Calculated properties

crystal & case & functional & mean length of its Si-Ge bonds to the surface (before the kick) [Å] & Si-H bond length within the group (before the kick) [Å] & pre-recoil total Bader charge of the fragment [e] \\
\hline
H-covered Si0.5Ge0.5(100)(2×1) (two H per dimer, one on each atom) & recoil ejection of SiH from the surface, kick 25° from the outward normal at a random open azimuth to the group SiH as a whole, which has 3 Si-Ge bonds to the surface and whose Si lies 1.47 Å below the highest atom, 1.22 nm² cell at 0 K & r²SCAN & 2.40 & 1.49 & 0.30 \\